formula	case	functional	remark	result
silanol-terminated SiO2 (α-cristobalite, (101) face) with 4.9 single ≡Si–OH sites per nm²	surface O atom (bonded to H and Si, and to Ga of the adsorbate; level with the adsorbate-free surface's top heavy atom) beside the adsorbed product of the step O-Ga(NMe2)2* + H → O-Ga(NMe2)* + HNMe2 (earlier: Ga(NMe2)3 monomer binds at O-H and loses NMe2 as HNMe2), adsorbed at a surface density of 0.61 × 10¹⁴ per cm²	r2SCAN ΔSCF on r2SCAN+rVV10 geometries	its lab check passed, but had no case like this; the product may have lower forms	O 1s core-level binding energy (CLBE, from the surface's pre-adsorption vacuum level, aligned to one measured peak) 539.35 eV; O 1s relative binding energy (substrate line set to zero) 1.38 eV; initial-state component of the O 1s binding energy shift with respect to the substrate line 1.39 eV; relaxation contribution to the O 1s chemical shift with respect to the substrate peak -0.01 eV
bare monoclinic HfO2(001)	surface O atom (bonded to H and 2 Hf; 0.2 Å above the adsorbate-free surface's top heavy atom) beside reacted HCOOH (split into CHO2 (on Hf) and H (on O)), coverage 0.95 per nm²	HSE06 ΔSCF on r2SCAN+rVV10 geometries	its lab check passed, but had no case like this; the surface is metastable, as it has a lower form; other products may be lower	O 1s core-level binding energy (CLBE, from the surface's pre-adsorption vacuum level, aligned to one measured peak) 537.66 eV; O 1s relative binding energy (substrate line set to zero) 1.62 eV